Calculated properties

* ordered NiSe0.5S0.5 (space group P-6m2): GGA-PBE net moment 0.00 μB/atom
* BaO3Th (space group Pnma): r²SCAN density 7.58 g/cm³, energy above competing phases 10 meV/atom, cohesive energy 6.93 eV/atom; vs observed: BaO3Th (phase not stated): density = 7.66 g/cm³ (given as specific gravity)
* Cs3GeTe3 (space group C2/m): GGA-PBE density 4.16 g/cm³, energy above competing phases -52 meV/atom, cohesive energy 2.72 eV/atom
* α-Fe2O3 (space group R-3c): GGA-PBE energy of formation -1.02 eV/atom; vs observed: formation enthalpy = -824.2 kJ/mol (α, 298 K)
* TlVI4 (space group I41/a), double counting: following, kelvin: 600: PBEsol+DMFT at 600 K, paramagnetic gap of the paramagnet by DMFT 0.9 eV, paramagnet's largest lasting local moment along one axis by DMFT 2.1 μB, largest instantaneous local moment along one axis by DMFT 2.36 μB
* Li3O4V (space group I-42m), gap: G0W0: the Bethe-Salpeter equation (on r²SCAN's bands, from G0W0's gap) calculated photon energy of the first bright exciton (counted from G0W0's gap) 4.50 eV
* Cs3P11 (space group Pbcn): HSE calculated least direct gap 2.67 eV, density 2.55 g/cm³, energy above competing phases -22 meV/atom
* RhSc2Si2 (space group C2/c): r²SCAN energy of formation -0.99 eV/atom
* Cs2TeI6 (space group P-3m1): HSE calculated least direct gap 2.05 eV
* YRhP (space group P63/mmc): GGA-PBE net moment 0.00 μB/atom
* RbZnInP2 (space group C2/m): r²SCAN density 4.31 g/cm³, cohesive energy 2.76 eV/atom
* Ag2NaTaTe4 (space group P-42m): r²SCAN energy of formation -0.43 eV/atom
* Mn4N4Th (space group I4/m): r²SCAN+rVV10 density 7.99 g/cm³, energy above competing phases 77 meV/atom, cohesive energy 5.32 eV/atom, states at Fermi level 0.28 per eV per atom
* Co8Fe4GaGe3 (space group Pm-3m): r²SCAN largest atomic moment 3.07 μB, magnetisation 1.45 T, size of the spin polarisation at Fermi level 100 %, lead of parallel spins over the best other order 175 meV per magnetic atom
* GaMn3N (space group Pm-3m): r²SCAN largest atomic moment 3.15 μB, magnetisation 0.64 T, size of the spin polarisation at Fermi level 14 %, lead of parallel spins over the best other order -109 meV per magnetic atom; vs observed: ordered moment = 2.34 μB (cubic, for Mn, 4.2 K)
* Ni7O8 (space group P4/mmm): r²SCAN+U+rVV10 density 6.39 g/cm³, energy above competing phases 65 meV/atom, states at Fermi level 0.42 per eV per atom
* C2N2S2Sn (space group P-1): r²SCAN+rVV10 density 2.86 g/cm³, energy above competing phases 360 meV/atom, cohesive energy 4.82 eV/atom
* O2V (space group Pca2_1): HSE energy of formation -2.57 eV/atom; vs observed: V2O4 (monoclinic distorted rutile, P21/c): formation enthalpy = -341.2 kcal/mol (298.15 K)
* MnCu3Ge2 (space group P-3m1): r²SCAN+rVV10 net moment 0.00 μB/atom
* CaLaCrO4 (space group Aem2): GGA-PBE volume 12.9 Å³/atom
* TlAuS (space group Pmma): r²SCAN+rVV10 density 9.29 g/cm³, energy above competing phases 22 meV/atom, cohesive energy 3.37 eV/atom
* Lu3GaC (space group Pm-3m): r²SCAN shear modulus 84 GPa, Young's modulus 194 GPa
* B2CaCo2Ni (space group Cmmm): r²SCAN net moment 0.00 μB/atom
* BrCrTe (space group I4_1md): r²SCAN+rVV10 net moment 1.00 μB/atom